At the DFT-r2SCAN level, Heusler GaTiFe2 shows a total magnetic moment per atom of 0.92 Bohr magnetons per atom.